formula	symmetry	system	method	result	measured
CaIr2Ge2	Fmmm	-	r2SCAN	length of lattice vector a 5.881 Å; unit-cell parameter b 5.880 Å; cell length c 10.37 Å; mass density 10.55 g/cc; average nearest-neighbor distance 2.602 Å; average distance from Ca to its 16 nearest neighbors 3.269 Å	-
cubic SrHfO3	Pm-3m	at 10 GPa	r2SCAN	length of lattice vector a 4.048 Å; mass density 7.862 g/cc; average nearest-neighbor distance 2.192 Å; Hf-site bond length averaged over the 6 nearest neighbours 2.024 Å	SrHfO3 (E2_1 (perovskite type), Pm-3m) at ambient pressure: a = 4.08 Å; SrHfO3 (orthorhombic perovskite, Pnma) at ambient pressure: density = 7.6 g/cm³
MgYAu2	#225	-	r2SCAN	length of lattice vector a 6.892 Å; mass density 10.29 g/cc; average nearest-neighbor distance 2.984 Å	-
NbVAu2	P4/mmm	-	r2SCAN	length of lattice vector a 3.950 Å; cell length c 4.182 Å; mass density 13.69 g/cc; average nearest-neighbor distance 2.793 Å; shortest V–neighbor distance in the first coordination shell 2.793 Å; longest V bond length in the first coordination shell 2.876 Å	-